First-principles data

Within LAK ΔSCF on r²SCAN geometries, an O atom (neighbours Ga at 1.83 Å (which has 4 O), Ga at 1.89 Å (4 O), Ga at 2.14 Å (5 O); 1.45 Å from the defect) at an O vacancy (charge +2; the missing O was bonded to 1 In and 2 Ga; nearest metals Ga at 1.7 Å, Ga at 2.3 Å, In at 2.5 Å, Ga at 3.0 Å and Ga at 3.2 Å) in amorphous oxide of In and Ga in the atomic ratio 1:5 (remark: not checked against measurements; a learned potential made the glass; without the cell's charged background, about 0.2 eV higher per unit of positive charge) is found to have an O 1s binding energy relative to the average for oxygen in the defect-free film of 0.07 eV. Within HSE06 ΔSCF on r²SCAN geometries, a pair made of O substituting for C and Sc substituting for Si in 4H-SiC (space group P6₃mc, No. 186) (4H polytype, charge +1, on the C site with 4 Si at 1.88 to 1.90 Å and the Si site with 4 C at 1.88 to 1.89 Å, atom: O with 3 Si at 1.92 to 1.93 Å and 1 Sc at 2.12 Å, part of the defect) (remark: such values missed their lab check) is found to have an O 1s core-level binding energy shift relative to substitutional O on the C site in charge state +2 of -0.36 eV. An O atom (bonded to 2 Hf at 2.06 to 2.59 Å and 2 Zr at 2.07 to 2.15 Å; 2.8 Å from the defect's centre; 2.9 Å into the orthorhombic Hf0.5Zr0.5O2 from the interface) at an O vacancy (charge +1; spin moment 1 μB; 4.5 Å into the orthorhombic Hf0.5Zr0.5O2 from the interface) in a stack of o-Hf₀.₅Zr₀.₅O₂(100) on a-SiO₂ was studied in r²SCAN ΔSCF on HSE06 geometries (remark: atoms' shifts narrowly missed their lab check; one small model of the interface; the alloy is an ordered stand-in; the mean of any spin-split line), where its ΔE_B(O 1s) relative to the same atom in the defect-free system equals 0.21 eV. An O atom (bonded to 1 H at 0.97 Å, 1 Zn at 2.11 Å and 2 In at 2.20 to 2.42 Å; bonded to the added H; 2.0 Å into the amorphous InGaZnO4 from the interface) at an O vacancy with added H and F (charge +2; 2.9 Å into the amorphous InGaZnO4 from the interface) in a stack of a-SiO₂ on a-InGaZnO₄ was studied in r²SCAN ΔSCF on HSE06 geometries (remark: atoms' shifts narrowly missed their lab check; one small model of the interface; includes a wider rearrangement of the stack), where its ΔE_B(O 1s) relative to the same atom in the defect-free system equals 1.96 eV. Within PBEsol ΔSCF on HSE06 geometries, an O atom (bonded to 3 In at 2.04 to 2.30 Å; 3.7 Å from the defect's centre; 4.1 Å into the amorphous In2O3 from the interface) at an O vacancy with 2 N in place of 2 O beside it (charge +3; spin moment 1 μB; 1.0 Å into the amorphous In2O3 from the interface) in a stack of a-HfO₂ on a-In₂O₃ (remark: atoms' shifts narrowly missed their lab check; one small model of the interface; the mean of any spin-split line; includes a wider rearrangement of the stack; an unsure alignment; atoms move off their sites; the defect has rebonded away from its first site) is found to have a ΔE_B(O 1s) relative to the same atom in the defect-free system of 0.29 eV. Within HSE06 ΔSCF, an O atom (bonded to 2 Al at 1.87 to 1.90 Å and 1 Ge at 1.91 Å; 3.4 Å from the defect's centre; 1.3 Å into the amorphous Al2O3 from the interface) at a Ge dangling bond (backed by three Ge) with N in place of the Ge (charge -1; spin moment 1 μB; 1.1 Å into the Ge from the interface) in a stack of Ge(001)–Al₂O₃ interface (remark: atoms' shifts narrowly missed their lab check; one small model of the interface; the mean of any spin-split line) is found to have a ΔE_B(O 1s) relative to the same atom in the defect-free system of -0.48 eV. Within HSE06 ΔSCF, an O atom (bonded to 2 Al at 1.69 to 1.70 Å with an angle of 136°; 3.7 Å from the defect's centre; 1.9 Å into the amorphous Al2O3 from the interface) at an O vacancy (charge +2; 4.2 Å into the amorphous Al2O3 from the interface) in a stack of a-Al₂O₃ on a-In₃GaZn₂O₈ (remark: atoms' shifts narrowly missed their lab check; one small model of the interface; includes a wider rearrangement of the stack; an unsure alignment) is found to have a ΔBE(O 1s) vs. the interior mean of defect-free amorphous Al₂O₃ of -1.00 eV. Within r²SCAN ΔSCF, an O atom (bonded to 2 Zr at 1.99 to 2.15 Å and 1 Ti at 2.09 Å; 3.0 Å from the defect's centre; 1.9 Å into the orthorhombic Hf0.5Zr0.5O2 from the electrode's outer plane that the polarization points towards) at interstitial H (1.8 Å into the orthorhombic Hf0.5Zr0.5O2 from the electrode's outer plane that the polarization points towards) in a stack of orthorhombic Hf0.5Zr0.5O2 between TiN(111) electrodes (remark: atoms' shifts narrowly missed their lab check; one small model of the interface; the stack's own moments are left out; the shift's zero is unsure by a few tenths of an eV) is found to have an oxygen 1s binding-energy shift relative to the mean line of defect-free orthorhombic Hf₀.₅Zr₀.₅O₂ atoms 3 to 5.5 Å from the metal of -0.99 eV. Within HSE06 ΔSCF on r²SCAN geometries, an O atom (of a hydroxyl; neighbours Zn at 1.98 Å (which has 4 O), Zn at 2.00 Å (4 O), In at 2.20 Å (5 O); H at 1.007 Å; 1.01 Å from the defect) at interstitial H (charge +1; as a hydroxyl; nearest metals Zn at 2.4 Å, Zn at 2.4 Å, In at 2.6 Å, Ga at 2.7 Å and In at 2.9 Å) in amorphous 5:1:6 indium-gallium-zinc oxide (remark: a learned potential made the glass; without the cell's charged background, about 0.2 eV higher per unit of positive charge) is found to have an O 1s binding energy relative to the average for oxygen in the defect-free film of 2.06 eV. A pair made of Ge substituting for La and a missing La atom in hexagonal La₂O₃ (charge -2, atom: O with 3 La at 2.28 to 2.30 Å, 2.5 Å from the defect) was studied in HSE06 ΔSCF on r²SCAN geometries (remark: such values missed their lab check), where its ΔE_B(O 1s) relative to the same site in the perfect lattice equals -0.64 eV and its O 1s binding energy minus its site-averaged value in the defect-free lattice equals -0.51 eV. Within r²SCAN ΔSCF on HSE06 geometries, an O atom (bonded to 3 Al at 1.77 to 1.80 Å; 2.2 Å from the defect's centre; 2.7 Å into the amorphous Al2O3 from the interface) at an O vacancy (charge +2; 1.7 Å into the amorphous Al2O3 from the interface) in a stack of Al2O3 on cation-terminated In0.5Ga0.5As(001) (remark: atoms' shifts narrowly missed their lab check; one small model of the interface; the alloy is an ordered stand-in) is found to have a ΔE_B(O 1s) relative to the same atom in the defect-free system of 1.96 eV. A surface O atom (bonded to Ga and In, and to In of the adsorbate; 0.1 Å below the adsorbate-free surface's top heavy atom) beside adsorbed InCp (with a ligand detached from its metal) on clean amorphous InGaZnO₄ surface (coverage 0.86 per nm²) was studied in PBEsol ΔSCF on r²SCAN+rVV10 geometries (remark: its lab check passed, but had no case like this; one small patch, and a learned potential made the glass; partly dissociated, with a bond stretched by over 18%), where its O 1s binding energy shift relative to the substrate peak equals 0.28 eV. Within HSE06 ΔSCF, an O atom (bonded to 1 Si at 1.62 Å and 1 Ga at 1.82 Å with an angle of 125°; 2.7 Å from the defect's centre; 1.0 Å into the amorphous SiO2 from the interface at the Ga face (0001) of GaN) at an O vacancy (charge 0; 0.7 Å into the amorphous SiO2 from the interface at the Ga face (0001) of GaN) in a stack of GaN/SiO₂ heterostructure formed on the polar surfaces of GaN (remark: atoms' shifts narrowly missed their lab check; one small model of the interface) is found to have a ΔBE(O 1s) vs. the interior mean of defect-free amorphous SiO₂ of -1.75 eV. An O atom (neighbours Ga at 1.90 Å (which has 4 O), Zn at 2.03 Å (4 O), In at 2.08 Å (4 O), In at 2.41 Å (5 O); 2.58 Å from the defect) at an O vacancy (charge +2; the missing O was bonded to 4 In; nearest metals In at 2.0 Å, In at 2.3 Å, In at 2.3 Å, In at 2.4 Å and Ga at 3.8 Å) in amorphous In-Ga-Zn oxide (In:Ga:Zn = 2:3:1) was studied in HSE06 ΔSCF on r²SCAN geometries (remark: not checked against measurements; a learned potential made the glass; includes a lasting rearrangement of the glass; without the cell's charged background, about 0.2 eV higher per unit of positive charge), where its O 1s binding energy relative to the average for oxygen in the defect-free film equals 0.84 eV. Within PBEsol ΔSCF on r²SCAN geometries, Mg on Si's site next to Zr on Si's site in α-quartz SiO2 (space group P3221) (charge -2, atom: O with 1 Zr at 1.84 Å and 1 Mg at 1.92 Å, 1.8 Å from the defect) (remark: such values missed their lab check) is found to have an O 1s core-level shift relative to the perfect crystal of -4.74 eV. An O atom (neighbours Ga at 1.82 Å (which has 4 O), Ga at 1.90 Å (5 O), Ga at 1.96 Å (5 O); 2.24 Å from the defect) at an O vacancy holding one H (charge +1; as H on metal; the missing O was bonded to 1 In and 3 Ga; nearest metals Ga at 1.9 Å, Ga at 2.1 Å, Ga at 2.5 Å, In at 2.5 Å and Ga at 3.2 Å) in amorphous In-Ga-Zn oxide (In:Ga:Zn = 1:4:1) was studied in HSE06 ΔSCF on r²SCAN geometries (remark: not checked against measurements; a learned potential made the glass; without the cell's charged background, about 0.2 eV higher per unit of positive charge), where its O 1s binding energy relative to the average for oxygen in the defect-free film equals 0.18 eV.